Computed values

When an isolated sheet of BSe (two monolayers stacked with a 180° twist, selenium above boron) is calculated with LDA, the CBM depth below vacuum is 3.55 eV.
We ran r²SCAN on Mo2AsP in Pmm2 (2 + 2 superlattice) and found that its volume is 15.3 Å³/atom.
When ScInTe2 in P-6m2 (4 + 4 superlattice) is calculated with GGA-PBEsol, the formation energy per atom is -0.76 eV per atom.
We ran HSE on orthorhombic CdHgZn4Se2Te4 in C222, orthorhombic ((2,2) superlattice) and found that its formation energy per atom is -0.45 eV per atom.
When orthorhombic Cu3AsSe2S2 in Cmm2, orthorhombic ((1,1) superlattice) is calculated with r²SCAN, the mean Se–neighbor distance (4 nearest neighbors) is 2.407 Å.
We ran GGA-PBEsol on cubic CsKV2N4 in F-43m, cubic (remark: doubtful) and found that its directional harmonic mean hole mass ⟨1/m_h*⟩⁻¹ is 0.253 m_e.
When CaO2 in I4/mmm is calculated with r²SCAN, the electron band mass is 1.33 m_e.
We ran GGA-PBEsol on orthorhombic Ag2SiSTe2 in Cmc2_1, orthorhombic and found that its formation energy per atom is -0.11 eV per atom.
When tetragonal MgCdY6Al4 in P4/mmm, tetragonal ((1,1) superlattice) is calculated with PET-OMat-S (machine-learned potential), the formation energy per atom is -0.37 eV per atom.
When tetragonal MnCoFe2 in P4/mmm, tetragonal ((2,2) superlattice) is calculated with r²SCAN, the density of states within about 0.4 eV of the Fermi energy is 0.496 states/eV per atom, the spin polarization near E_F is 25.47 % and the maximum atom-resolved spin moment is 2.922 μ_B.
We ran LDA on tetragonal AgCuCdSnSe4 in I-4, tetragonal and found that its formation energy per atom is -0.29 eV per atom.
When TaRhCoCd in I-4m2 is calculated with GGA-PBEsol, the volume is 14.7 Å³/atom.
When Hg3ZnSeSTe2 in P3m1 (1 + 1 superlattice) is calculated with GGA-PBEsol, the bulk modulus B is 49 GPa.
In experiments on PbS (Fm-3m), the density is 7.58 g/cm³ (galena) and a = 5.936 Å (cubic, 299 K). When galena (PbS) is calculated with GGA-PBEsol, the ρ is 7.731 g/cm3, the mean NN distance is 2.951 Å, the lattice parameter a is 5.902 Å and the mean S–neighbor distance (6 nearest neighbors) is 2.951 Å.
We ran AM05 on NiZn3 in I4/mmm (remark: doubtful: it includes the strain energy of another functional's geometry) and found that its formation energy per atom is -0.18 eV per atom.
In the lab, BaTiO3 (P4mm) shows a band gap of 3.22 eV (perovskite). When tetragonal BaTiO3 is calculated with r²SCAN, the calculated band gap is 2.23 eV.
When monoclinic BeHgSiGeAs4 in P2, monoclinic ((2,2) superlattice) is calculated with HSE, the volume is 21.8 Å³/atom.
We ran MACE-MPA-0+D3(BJ) (machine-learned potential) on rhombohedral BaSrLa2N2O2 in R3m, rhombohedral ((1,1) superlattice) and found that its shear modulus (VRH average) is 53.56 GPa, its polycrystalline Young's modulus (Hill) is 135.6 GPa, its C11 is 172.9 GPa, its C12 is 60.19 GPa, its C13 is 57.03 GPa and its C33 is 173.2 GPa.
When monoclinic HfTaTeSSe2 in Pm, monoclinic ((1,1) superlattice) is calculated with LDA (remark: doubtful: it includes the strain energy of another functional's geometry), the formation energy per atom is -0.99 eV per atom.
When hexagonal InTe in P6_3/mmc, hexagonal is calculated with optPBE-vdW, the density of states within about 0.4 eV of the Fermi energy is 0.365 states/eV per atom.
When AgHgAlGaO4 in P3m1 (1 + 1 superlattice) is calculated with SevenNet-l3i5 (machine-learned potential), the formation energy per atom is -1.54 eV per atom.
In experiments on NbCo2 (Fd-3m), the band gap is 0 eV (MgCu2 type, a metal, no gap). We ran LDA on C15 NbCo2 and found that its calculated band gap is 0.00 eV.
We ran TASK on monoclinic MgZnSbN3 in Cm, monoclinic ((1,1) superlattice) and found that its directional harmonic mean hole mass ⟨1/m_h*⟩⁻¹ is 0.591 m_e.
We ran HISS on hexagonal Mg2LaSmCu4 in P-6m2, hexagonal ((1,1) superlattice) and found that its density of states within about 0.4 eV of the Fermi energy is 0.505 states/eV per atom, its spin polarization near E_F is 12.78 % and its maximum atom-resolved spin moment is 5.790 μ_B.